First-principles data

Compound  Space group  System  Theory  Result
ScTiCu4In2  P4/mmm  (001) surface, ending in 2 Cu over TiIn and, on the other side, ending in ScIn over 2 Cu  r2SCAN  γ_avg 1.59 J/m2; average of the principal surface stresses (mean of both faces, tension positive) 2.3 N/m
Zn3TeSe2  Cc  (33-1) surface, ending in Zn over Zn2TeSe2 and, on the other side, ending in Zn2TeSe2 over Zn  r2SCAN+rVV10  γ_avg 0.50 J/m2; average of the principal surface stresses (mean of both faces, tension positive) 0.3 N/m
Mo3Cr2MnB4  Amm2  (113) slab, top layer a half-occupied layer of Cr, then MoB2 and, on the other side, top layer a half-occupied layer of Cr, then MoB  r2SCAN  γ_avg 2.87 J/m2; average of the principal surface stresses (mean of both faces, tension positive) 2.2 N/m
BaCu6As2  P4/mmm  (101) slab, top layer Cu, then Cu and Cu and, on the other side, top layer As, then Cu  r2SCAN  γ_avg 0.93 J/m2; average of the principal surface stresses (mean of both faces, tension positive) 0.5 N/m
Sr2PdZn3Ga4  P-4m2  (100) slab, top layer SrPdZnGa2, then SrZn2Ga2 and, on the other side, top layer SrZn2Ga2, then SrPdZnGa2  r2SCAN  γ_avg 0.93 J/m2; average of the principal surface stresses (mean of both faces, tension positive) 1.2 N/m
CuAu-type NiPt  -  (100) slab, top layer Ni, then Pt and, on the other side, top layer Pt, then Ni  r2SCAN  γ_avg 2.23 J/m2; average of the principal surface stresses (mean of both faces, tension positive) 0.7 N/m
YZrAs  I4/mmm  (101) surface, ending in half a plane of Y over Zr and, on the other side, ending in half a plane of Y over As  r2SCAN  γ_avg 1.50 J/m2; average of the principal surface stresses (mean of both faces, tension positive) 1.9 N/m
ScIn(AsO4)2  I-4m2  (101) slab, top layer In, then 2 O and, on the other side, top layer Sc, then 2 O  r2SCAN  γ_avg 0.99 J/m2; height of occupied surface states above the valence-band maximum (VBM) 0.59 eV; bulk CBM minus lowest unoccupied surface-state energy 0.50 eV; average of the principal surface stresses (mean of both faces, tension positive) 1.0 N/m
quadruple perovskite BiMn7O12  Cm  (11-1) slab, top layer 2 O, then O and 3 Mn and, on the other side, top layer 2 O, then Mn4O2  r2SCAN  γ_avg 0.99 J/m2; average of the principal surface stresses (mean of both faces, tension positive) 2.9 N/m
Ge2TeSe  Pmc21  (100) surface, ending in GeSe over GeTe and, on the other side, ending in GeTe over GeSe  r2SCAN+rVV10  γ_avg 0.40 J/m2; average of the principal surface stresses (mean of both faces, tension positive) 0.5 N/m
PbSnTe2  P4/mmm  (001) slab, top layer SnTe, then PbTe and, on the other side, top layer PbTe, then SnTe  r2SCAN+rVV10  γ_avg 0.33 J/m2; average of the principal surface stresses (mean of both faces, tension positive) 0.0 N/m
VZn3  P4/mmm  (001) slab, top layer VZn, then 2 Zn and, on the other side, top layer 2 Zn, then VZn  r2SCAN  γ_avg 1.57 J/m2; average of the principal surface stresses (mean of both faces, tension positive) 0.6 N/m
Ba2Cd(HPO4)2(H2PO4)2  P21/c  (001) slab, top layer O, then O, Ba (out of BaO) and O and, on the other side, top layer O (out of BaO), then 2 H  r2SCAN  γ_avg 0.66 J/m2; height of occupied surface states above the valence-band maximum (VBM) 0.27 eV; bulk CBM minus lowest unoccupied surface-state energy 0.80 eV; average of the principal surface stresses (mean of both faces, tension positive) 0.8 N/m
LaNiRuB2  I-4m2  (101) slab, top layer a half-occupied layer of La, then Ni and, on the other side, top layer a half-occupied layer of La, then Ru  r2SCAN  γ_avg 2.13 J/m2; average of the principal surface stresses (mean of both faces, tension positive) 1.2 N/m
BaPdGe3  I4mm  (001) slab, top layer Ba, then Ge and, on the other side, top layer Pd, then 2 Ge  r2SCAN  γ_avg 0.89 J/m2; average of the principal surface stresses (mean of both faces, tension positive) 0.3 N/m
alpha-MgPd3  I4/mmm  (101) surface, ending in Pd over Mg, Pd and Pd and, on the other side, ending in Mg over Pd and Pd  r2SCAN  γ_avg 1.67 J/m2; average of the principal surface stresses (mean of both faces, tension positive) 1.5 N/m
TaVW  Imma  (011) slab, top layer Ta, then W and, on the other side, top layer V2W, then Ta  r2SCAN  γ_avg 3.50 J/m2; average of the principal surface stresses (mean of both faces, tension positive) 3.8 N/m
TaFeAs  Pnma  (100) slab, top layer Ta, then Ta and, on the other side, top layer Fe, then As  r2SCAN  γ_avg 1.88 J/m2; average of the principal surface stresses (mean of both faces, tension positive) 0.4 N/m
Cu4NiSi2S7  P1  (1-21) slab, top layer 5 S (out of 7 S), then Cu4NiSi2 and, on the other side, top layer 2 S (out of 7 S), then Cu4NiSi2  r2SCAN  γ_avg 0.69 J/m2; average of the principal surface stresses (mean of both faces, tension positive) 0.0 N/m
Mg7NiO8  P4/mmm  (001) slab, top layer Mg2O2, then MgNiO2 and, on the other side, top layer Mg2O2, then Mg2O2 and MgNiO2  r2SCAN+U  γ_avg 1.07 J/m2; bulk CBM minus lowest unoccupied surface-state energy 0.17 eV; average of the principal surface stresses (mean of both faces, tension positive) 3.4 N/m
PrRh3B  Pm-3m  (110) slab, top layer PrRhB, then 2 Rh and, on the other side, top layer 2 Rh, then PrRhB  r2SCAN  γ_avg 2.06 J/m2; average of the principal surface stresses (mean of both faces, tension positive) 1.3 N/m
MgHf2Zn3  P4/mmm  (101) slab, top layer Mg (out of MgZn), then HfZn and, on the other side, top layer Zn (out of MgZn), then HfZn  r2SCAN  γ_avg 1.72 J/m2; average of the principal surface stresses (mean of both faces, tension positive) 1.6 N/m
cubic SFMO  -  (111) slab, top layer Fe, then SrO3 and, on the other side, top layer SrO3, then Mo  r2SCAN  γ_avg 1.24 J/m2; average of the principal surface stresses (mean of both faces, tension positive) -0.9 N/m
YGe2  Cmmm  (110) surface, ending in Ge over Ge and Ge and, on the other side, ending in Ge over Y  r2SCAN  γ_avg 1.05 J/m2; average of the principal surface stresses (mean of both faces, tension positive) 0.4 N/m